With PET-OMat-S (machine-learned potential), we obtain for CrCo4Rh2Pd (P-4m2) an energy of formation of 0.05 eV/atom.